First-principles data

[r²SCAN with HSE06 band edges] polar orthorhombic hafnium(IV) oxide in #29, P incorporated on the Hf sublattice (P_{Hf}) (remark: this method missed its lab check on levels): ZPL energy for electron capture by the 0 charge state = 3.18 eV, structural relaxation energy after a defect of charge 0 captures an electron = 1.48 eV, average phonon energy for electron capture in charge state 0 = 80 meV, lower limit on the Huang–Rhys factor for electron capture by a center of charge 0 = 18.5, classical electron capture barrier ΔEb (initial charge 0) = 0.48 eV, emission linewidth at 300 K for electron capture by the 0 charge state = 0.85 eV
[hybrid DFT (HSE06)] GaAl7N8 in Cm, interstitial O, an ordered alloy (remark: a lower state may be missing; this method missed its lab check on levels): ZPL energy for electron capture by the +1 charge state = 4.18 eV, structural relaxation energy after a defect of charge +1 captures an electron = 1.33 eV, average phonon energy for electron capture in charge state +1 = 80 meV, classical electron capture barrier ΔEb (initial charge +1) = 1.53 eV, emission maximum assuming radiative electron capture by a center of charge +1 = 2.85 eV, emission linewidth at 300 K for electron capture by the +1 charge state = 0.80 eV
[hybrid DFT (HSE06)] h-boron nitride, Ca incorporated on the B sublattice (Ca_{B}) (remark: not checked against measurements): ZPL energy for electron capture by the 0 charge state = 3.22 eV, structural relaxation energy after a defect of charge 0 captures an electron = 0.69 eV, average phonon energy for electron capture in charge state 0 = 122 meV, classical electron capture barrier ΔEb (initial charge 0) = 2.32 eV, emission maximum assuming radiative electron capture by a center of charge 0 = 2.53 eV, emission linewidth at 300 K for electron capture by the 0 charge state = 0.69 eV
[r²SCAN+rVV10 with HSE06 band edges] 2H-moly disulfide in #194, Pd incorporated on the Mo sublattice (Pd_{Mo}) (remark: a lower state may be missing): ZPL energy for electron capture by the 0 charge state = 0.78 eV, structural relaxation energy after a defect of charge 0 captures an electron = 0.12 eV, average phonon energy for electron capture in charge state 0 = 26 meV, lower limit on the Huang–Rhys factor for electron capture by a center of charge 0 = 4.5, classical electron capture barrier ΔEb (initial charge 0) = 0.95 eV, emission linewidth at 300 K for electron capture by the 0 charge state = 0.19 eV
[hybrid DFT (HSE06)] zinc-blende ZnSe in F-43m, Si on Se's site: zero-phonon line (ZPL) for hole capture at q = -1 = 1.30 eV, structural relaxation energy after a defect of charge -1 captures a hole = 0.41 eV, average vibrational quantum for hole capture by a center of charge -1 = 21 meV, lower limit of the Huang-Rhys parameter for hole capture at q = -1 = 19.6, classical barrier for nonradiative hole capture in charge state -1 = 0.49 eV, PL peak position for radiative hole capture by the -1 charge state = 0.89 eV
[DD-RSH-CAM] B-ditantalum pentoxide, Si at an interstitial site (Si_{i}) (remark: a lower state may be missing; this method missed its lab check on levels): zero-phonon line (ZPL) for hole capture at q = +3 = 4.56 eV, structural relaxation energy after a defect of charge +3 captures a hole = 1.15 eV, average vibrational quantum for hole capture by a center of charge +3 = 82 meV, lower limit of the Huang-Rhys parameter for hole capture at q = +3 = 13.9, classical barrier for nonradiative hole capture in charge state +3 = 2.53 eV, PL peak position for radiative hole capture by the +3 charge state = 3.41 eV
[DD-RSH-CAM] tetragonal lead(II) titanate, N at an interstitial site (N_{i}) (remark: a lower state may be missing; this method missed its lab check on levels): zero-phonon line (ZPL) for hole capture at q = -1 = 2.00 eV, structural relaxation energy after a defect of charge -1 captures a hole = 1.00 eV, average vibrational quantum for hole capture by a center of charge -1 = 76 meV, lower limit of the Huang-Rhys parameter for hole capture at q = -1 = 13.3, classical barrier for nonradiative hole capture in charge state -1 = 0.25 eV, PL peak position for radiative hole capture by the -1 charge state = 1.00 eV
[DD-RSH-CAM] ordered Hf0.5Zr0.5O2 in #2, Mg at an interstitial site (Mg_{i}), ordered phase of the alloy (remark: the carriers may be the host's own; a lower state may be missing; a charge may not be stable; this method missed its lab check on levels): zero-phonon line (ZPL) for hole capture at q = +1 = 5.45 eV, structural relaxation energy after a defect of charge +1 captures a hole = 1.13 eV, PL peak position for radiative hole capture by the +1 charge state = 4.32 eV, PL band width W(300 K) for hole capture by the +1 state = 0.70 eV
[hybrid DFT (HSE06)] 4H-carborundum, Y incorporated on the Si sublattice (Y_{Si}), Wyckoff 2a site, 4-fold coordinated by C, mean neighbour distance 1.88 Å (remark: not checked against measurements): ZPL energy for electron capture by the 0 charge state = 2.34 eV, structural relaxation energy after a defect of charge 0 captures an electron = 0.51 eV, average phonon energy for electron capture in charge state 0 = 77 meV, lower limit on the Huang–Rhys factor for electron capture by a center of charge 0 = 6.6, classical electron capture barrier ΔEb (initial charge 0) = 1.66 eV, emission maximum assuming radiative electron capture by a center of charge 0 = 1.84 eV
[hybrid DFT (HSE06)] wurtzite aluminium nitride in #186, Ir incorporated on the Al sublattice (Ir_{Al}): zero-phonon line (ZPL) for hole capture at q = -1 = 3.19 eV, structural relaxation energy after a defect of charge -1 captures a hole = 0.87 eV, average vibrational quantum for hole capture by a center of charge -1 = 66 meV, classical barrier for nonradiative hole capture in charge state -1 = 1.55 eV, PL peak position for radiative hole capture by the -1 charge state = 2.32 eV, PL band width W(300 K) for hole capture by the -1 state = 0.61 eV
[r²SCAN with HSE06 band edges] wurtzite ZnO in P63mc, Pd on Zn's site: zero-phonon line (ZPL) for hole capture at q = 0 = 1.45 eV, structural relaxation energy after a defect of charge 0 captures a hole = 0.67 eV, average vibrational quantum for hole capture by a center of charge 0 = 38 meV, lower limit of the Huang-Rhys parameter for hole capture at q = 0 = 17.7, classical barrier for nonradiative hole capture in charge state 0 = 0.22 eV, PL band width W(300 K) for hole capture by the 0 state = 0.48 eV
[hybrid DFT (HSE06)] zirconium(IV) oxide in #137, Nb incorporated on the Zr sublattice (Nb_{Zr}) (remark: this method missed its lab check on levels): zero-phonon line (ZPL) for hole capture at q = 0 = 4.15 eV, structural relaxation energy after a defect of charge 0 captures a hole = 1.16 eV, average vibrational quantum for hole capture by a center of charge 0 = 72 meV, lower limit of the Huang-Rhys parameter for hole capture at q = 0 = 16.2, classical barrier for nonradiative hole capture in charge state 0 = 1.91 eV, PL peak position for radiative hole capture by the 0 charge state = 2.98 eV
[r²SCAN with HSE06 band edges] wurtzite BeO in P63mc, In on Be's site (remark: this method missed its lab check on levels): zero-phonon line (ZPL) for hole capture at q = 0 = 6.45 eV, structural relaxation energy after a defect of charge 0 captures a hole = 1.27 eV, average vibrational quantum for hole capture by a center of charge 0 = 98 meV, lower limit of the Huang-Rhys parameter for hole capture at q = 0 = 13.0, classical barrier for nonradiative hole capture in charge state 0 = 5.28 eV, PL band width W(300 K) for hole capture by the 0 state = 0.85 eV
[r²SCAN with HSE06 band edges] Ta3N5 in Cmcm, Ni on Ta's site, on the 8f site with 6 N neighbours at a mean 2.09 Å (remark: this method missed its lab check on levels): ZPL energy for electron capture by the -1 charge state = 1.16 eV, structural relaxation energy after a defect of charge -1 captures an electron = 0.59 eV, average phonon energy for electron capture in charge state -1 = 66 meV, lower limit on the Huang–Rhys factor for electron capture by a center of charge -1 = 8.9, classical electron capture barrier ΔEb (initial charge -1) = 0.14 eV, emission linewidth at 300 K for electron capture by the -1 charge state = 0.50 eV
[r²SCAN with HSE06 band edges] corundum (aluminum(III) oxide), Cr incorporated on the Al sublattice (Cr_{Al}) (remark: this method missed its lab check on levels): ZPL energy for electron capture by the +1 charge state = 6.14 eV, structural relaxation energy after a defect of charge +1 captures an electron = 1.10 eV, average phonon energy for electron capture in charge state +1 = 94 meV, lower limit on the Huang–Rhys factor for electron capture by a center of charge +1 = 11.7, classical electron capture barrier ΔEb (initial charge +1) = 5.80 eV, emission linewidth at 300 K for electron capture by the +1 charge state = 0.78 eV
[r²SCAN with HSE06 band edges] Y3Al5O12 garnet, P incorporated on the O sublattice (P_{O}) (remark: this method missed its lab check on levels): zero-phonon line (ZPL) for hole capture at q = -1 = 3.89 eV, structural relaxation energy after a defect of charge -1 captures a hole = 0.97 eV, average vibrational quantum for hole capture by a center of charge -1 = 68 meV, lower limit of the Huang-Rhys parameter for hole capture at q = -1 = 14.4, classical barrier for nonradiative hole capture in charge state -1 = 2.18 eV, PL band width W(300 K) for hole capture by the -1 state = 0.65 eV
[DD-RSH-CAM] C-type yttrium sesquioxide, K incorporated on the Y sublattice (K_{Y}), Wyckoff 8a site, 6-fold coordinated by O, mean neighbour distance 2.28 Å: ZPL energy for electron capture by the -1 charge state = 4.62 eV, structural relaxation energy after a defect of charge -1 captures an electron = 1.42 eV, average phonon energy for electron capture in charge state -1 = 48 meV, lower limit on the Huang–Rhys factor for electron capture by a center of charge -1 = 29.6, classical electron capture barrier ΔEb (initial charge -1) = 1.81 eV, emission maximum assuming radiative electron capture by a center of charge -1 = 3.20 eV
[hybrid DFT (HSE06)] silicon carbodiimide nitride in #41, Al incorporated on the Si sublattice (Al_{Si}) (remark: a lower state may be missing; not checked against measurements): ZPL energy for electron capture by the 0 charge state = 5.19 eV, structural relaxation energy after a defect of charge 0 captures an electron = 0.58 eV, average phonon energy for electron capture in charge state 0 = 90 meV, lower limit on the Huang–Rhys factor for electron capture by a center of charge 0 = 6.4, classical electron capture barrier ΔEb (initial charge 0) = 9.25 eV, emission maximum assuming radiative electron capture by a center of charge 0 = 4.61 eV
[DD-RSH-CAM] rutile (titanium(IV) oxide), Ni at an interstitial site (Ni_{i}) (remark: a lower state may be missing; this method missed its lab check on levels): ZPL energy for electron capture by the +3 charge state = 3.03 eV, structural relaxation energy after a defect of charge +3 captures an electron = 1.18 eV, average phonon energy for electron capture in charge state +3 = 86 meV, lower limit on the Huang–Rhys factor for electron capture by a center of charge +3 = 13.8, classical electron capture barrier ΔEb (initial charge +3) = 0.72 eV, emission maximum assuming radiative electron capture by a center of charge +3 = 1.85 eV
[r²SCAN with HSE06 band edges] hexagonal gallium mononitride, Cu incorporated on the Ga sublattice (Cu_{Ga}) (remark: this method missed its lab check on levels): ZPL energy for electron capture by the 0 charge state = 1.71 eV, structural relaxation energy after a defect of charge 0 captures an electron = 0.37 eV, average phonon energy for electron capture in charge state 0 = 68 meV, lower limit on the Huang–Rhys factor for electron capture by a center of charge 0 = 5.4, classical electron capture barrier ΔEb (initial charge 0) = 1.23 eV, emission linewidth at 300 K for electron capture by the 0 charge state = 0.40 eV
[r²SCAN+rVV10 with HSE06 band edges] trigonal tellurium, Ti at an interstitial site (Ti_{i}) (remark: an unsure finite-size correction; a lower state may be missing; a charge may not be stable; this method missed its lab check on levels): ZPL energy for electron capture by the +2 charge state = 0.33 eV, structural relaxation energy after a defect of charge +2 captures an electron = 0.06 eV, emission linewidth at 300 K for electron capture by the +2 charge state = 0.13 eV
[hybrid DFT (HSE06)] disilicon dinitride oxide in #36, Be incorporated on the Si sublattice (Be_{Si}): ZPL energy for electron capture by the -1 charge state = 4.59 eV, structural relaxation energy after a defect of charge -1 captures an electron = 1.09 eV, average phonon energy for electron capture in charge state -1 = 101 meV, lower limit on the Huang–Rhys factor for electron capture by a center of charge -1 = 10.8, classical electron capture barrier ΔEb (initial charge -1) = 2.81 eV, emission maximum assuming radiative electron capture by a center of charge -1 = 3.50 eV
[r²SCAN with HSE06 band edges] hexagonal lanthanum sesquioxide in #164, Si at an interstitial site (Si_{i}) (remark: a lower state may be missing): zero-phonon line (ZPL) for hole capture at q = 0 = 3.80 eV, structural relaxation energy after a defect of charge 0 captures a hole = 0.83 eV, average vibrational quantum for hole capture by a center of charge 0 = 56 meV, classical barrier for nonradiative hole capture in charge state 0 = 2.66 eV, PL band width W(300 K) for hole capture by the 0 state = 0.57 eV
[DD-RSH-CAM] ceria (ceric oxide) in #225, Cu at an interstitial site (Cu_{i}) (remark: a lower state may be missing; this method missed its lab check on levels): zero-phonon line (ZPL) for hole capture at q = +1 = 2.62 eV, structural relaxation energy after a defect of charge +1 captures a hole = 1.38 eV, average vibrational quantum for hole capture by a center of charge +1 = 45 meV, lower limit of the Huang-Rhys parameter for hole capture at q = +1 = 30.8, classical barrier for nonradiative hole capture in charge state +1 = 0.28 eV, PL peak position for radiative hole capture by the +1 charge state = 1.24 eV
[r²SCAN with HSE06 band edges + a polaron self-interaction correction] β-trisilicon tetranitride, Ba incorporated on the Si sublattice (Ba_{Si}): ZPL energy for electron capture by the -1 charge state = 3.15 eV, structural relaxation energy after a defect of charge -1 captures an electron = 0.84 eV, average phonon energy for electron capture in charge state -1 = 100 meV, lower limit on the Huang–Rhys factor for electron capture by a center of charge -1 = 8.5, classical electron capture barrier ΔEb (initial charge -1) = 1.58 eV, emission linewidth at 300 K for electron capture by the -1 charge state = 0.70 eV
[r²SCAN+rVV10 with HSE06 band edges] α-molybdenum(IV) telluride, Re incorporated on the Mo sublattice (Re_{Mo}): zero-phonon line (ZPL) for hole capture at q = 0 = 0.91 eV, structural relaxation energy after a defect of charge 0 captures a hole = 0.22 eV, average vibrational quantum for hole capture by a center of charge 0 = 14 meV, lower limit of the Huang-Rhys parameter for hole capture at q = 0 = 15.2, classical barrier for nonradiative hole capture in charge state 0 = 0.55 eV, PL band width W(300 K) for hole capture by the 0 state = 0.25 eV
[r²SCAN with HSE06 band edges] B-diniobium pentoxide in #15, As incorporated on the Nb sublattice (As_{Nb}): zero-phonon line (ZPL) for hole capture at q = -2 = 2.74 eV, structural relaxation energy after a defect of charge -2 captures a hole = 0.80 eV, average vibrational quantum for hole capture by a center of charge -2 = 74 meV, lower limit of the Huang-Rhys parameter for hole capture at q = -2 = 10.8, classical barrier for nonradiative hole capture in charge state -2 = 1.18 eV, PL band width W(300 K) for hole capture by the -2 state = 0.61 eV
[r²SCAN+rVV10 with HSE06 band edges] rhombohedral dibismuth tritelluride in #166, F incorporated on the Te sublattice (F_{Te}), Wyckoff 3a site, 6-fold coordinated by Bi, mean neighbour distance 3.27 Å (remark: this method missed its lab check on levels): zero-phonon line (ZPL) for hole capture at q = -1 = 0.57 eV, structural relaxation energy after a defect of charge -1 captures a hole = 0.33 eV, average vibrational quantum for hole capture by a center of charge -1 = 8 meV, lower limit of the Huang-Rhys parameter for hole capture at q = -1 = 40.6, classical barrier for nonradiative hole capture in charge state -1 = 0.05 eV
[hybrid DFT (HSE06)] c-boron monoarsenide, C incorporated on the B sublattice (C_{B}) (remark: this method missed its lab check on levels): zero-phonon line (ZPL) for hole capture at q = 0 = 1.55 eV, structural relaxation energy after a defect of charge 0 captures a hole = 0.11 eV, average vibrational quantum for hole capture by a center of charge 0 = 58 meV, lower limit of the Huang-Rhys parameter for hole capture at q = 0 = 1.9, classical barrier for nonradiative hole capture in charge state 0 = 4.87 eV, PL peak position for radiative hole capture by the 0 charge state = 1.45 eV
[DD-RSH-CAM] zinc-blende CdS in F-43m, interstitial Ti (remark: a lower state may be missing; this method missed its lab check on levels): ZPL energy for electron capture by the +3 charge state = 1.39 eV, structural relaxation energy after a defect of charge +3 captures an electron = 0.63 eV, average phonon energy for electron capture in charge state +3 = 37 meV, lower limit on the Huang–Rhys factor for electron capture by a center of charge +3 = 16.9, classical electron capture barrier ΔEb (initial charge +3) = 0.23 eV, emission maximum assuming radiative electron capture by a center of charge +3 = 0.76 eV
[DD-RSH-CAM] cubic indium monophosphide in #216, Ni at an interstitial site (Ni_{i}) (remark: a lower state may be missing; this method missed its lab check on levels): ZPL energy for electron capture by the +2 charge state = 0.75 eV
[r²SCAN with HSE06 band edges] C in Fd-3m, Cd on C's site: zero-phonon line (ZPL) for hole capture at q = -1 = 2.70 eV, structural relaxation energy after a defect of charge -1 captures a hole = 0.08 eV, average vibrational quantum for hole capture by a center of charge -1 = 118 meV, lower limit of the Huang-Rhys parameter for hole capture at q = -1 = 0.7, classical barrier for nonradiative hole capture in charge state -1 = 20.78 eV, PL band width W(300 K) for hole capture by the -1 state = 0.24 eV